Simulation summary

Nb3SeS3 in P63/m / r²SCAN+rVV10, at 300 K with vibrations / vibrationally corrected r²SCAN volume at 300 K 20.46 Å^3/atom
CaMg₁₅O₁₆ in Cmmm / r²SCAN, at 300 K with vibrations / vibrationally corrected r²SCAN volume at 300 K 9.76 Å^3/atom
CsScTe₂ in R3̄m / r²SCAN+rVV10, at 300 K with vibrations / vibrationally corrected r²SCAN volume at 300 K 35.95 Å^3/atom
PbMn₁₃SeS₁₃ in R3 / r²SCAN, at 300 K with vibrations / vibrationally corrected r²SCAN volume at 300 K 18.44 Å^3/atom